First-principles data

formula, system, functional, remark, "ε(0/-1) − E_VBM, GaN [eV]"
C_N near the SiO2/GaN polar-face interfaces, "depth 3.9 Å in the GaN, Ga-polar (0001) face against SiO2, interface 1", DFT-r2SCAN, one site in one model; the same calculation in HSE06 missed its lab check, 0.49